## In₄Fe₂O₉ (space group Pbam)
PBE+U results
V/N: 14 Å³ per atom

## ZrNbN₂ (space group P4/mmm), -3% (001) biaxial strain
PBEsol results
V/N: 11 Å³ per atom

## NbMoCN (space group P3m1), +1% uniaxial strain along [0001]
r2SCAN results
V/N: 11 Å³ per atom

## NaLaMoO₅ (space group P4/nmm), at a pressure of 3 GPa
PET-OMat-S (machine-learned potential) results
V/N: 15 Å³ per atom